| Compound | Space group | Case | Theory | V/N [Å³/atom] |
|---|---|---|---|---|
| Ta2WMo2 | I4mm | +1.5% biaxial strain in the (001) plane | PET-OMat-S (machine-learned potential) | 17.0 |